r²SCAN gives lithium lead magnesium chloride (Li2PbMgCl6) (R3) a computed smallest direct gap of 4.64 eV and a computed E_g (with SOC) of 3.93 eV.
r2SCAN+U predicts that sodium copper chromium chloride (NaCuCrCl6) (C2) has a computed smallest direct gap of 1.26 eV.
HSE06 gives SrTiF6 (strontium hexafluorotitanate) (R-3) a computed smallest direct gap of 7.30 eV and a computed E_g (with SOC) of 7.24 eV.
r²SCAN predicts that LiBaMg2AlSi3O10F2 (P1) has a computed smallest direct gap of 5.28 eV.